{"compound": "MnP-type palladium monogermanide", "method": "r²SCAN", "room-temperature resistivity [μΩ·cm]": 15.0, "lab value": "PdGe (Pnma): resistivity = 13 μΩ cm (grown by annealing Pd film on undoped Ge(001))"}
{"compound": "rhombohedral Pd3Se2", "space_group": "#155", "method": "r²SCAN", "room-temperature resistivity [μΩ·cm]": 26.0}
{"compound": "tetragonal YC2", "space_group": "I4/mmm", "method": "r²SCAN", "room-temperature resistivity [μΩ·cm]": 14.0, "lab value": "resistivity = 89 μΩ cm (tetragonal)"}
{"compound": "NiCu3", "space_group": "Cmmm", "method": "r²SCAN", "room-temperature resistivity [μΩ·cm]": 2.8, "lab value": "Cu0.75Ni0.25 (alloy, Fm-3m): resistivity = 30.6 μΩ cm (polycrystal, 293 K, annealed, nominal composition)"}